{"compound": "CaHfO3", "space_group": "P4mm", "method": "r2SCAN", "in-plane electron effective mass m*ab [mₑ]": 0.49, "electron effective mass along c [mₑ]": 1.4}
{"compound": "Tl₃Dy₂AcTe₆", "space_group": "C2/m, monoclinic", "method": "r2SCAN+rVV10", "me* (4° from [100]) [mₑ]": 0.35, "electron effective mass me* along the b direction [mₑ]": 0.68, "conduction-band effective mass at 4° from the normal to the (001) plane [mₑ]": 1.9}